compound  space group  functional  remark  total magnetic moment per atom [μB per atom]
monoclinic zirconium(IV) oxide  -  HSE06  -  0.00
LiAg6Cd  P4/mmm  r2SCAN  -  0.00
Zr4CN  Imma  PBEsol  the magnetic order is undecided  0.05
dicobalt trioxide (Co2O3)  Pbcn  r2SCAN  -  0.00
Nd6IrO12  R-3  r2SCAN  4f moments left out; the magnetic order is undecided  0.16
Ta2Fe3Be  R-3m  r2SCAN  -  0.00
Ti4ON3  Pm-3m  r2SCAN  -  0.00
Ba2CuS3  Immm  r2SCAN  -  0.00
Ca4Ta2O9  P21/c  HSE06  -  0.00
Y3Zr2N4  P-3m1  rev-vdW-DF2  -  0.00
MgMo2O5  Cmcm  r2SCAN+U  -  0.00
MgFe2Mo2O8Cl2  C2/m  r2SCAN  -  0.00
La2GdO3  P-3m1  r2SCAN  -  0.00
Ag2MgGeTe4  I-4  r2SCAN  -  0.00
Y4Co3Ga16  P4/mmm  r2SCAN  -  0.00
LiVO(PO4)·2H2O  Cmce  r2SCAN+U  the magnetic order is undecided  0.07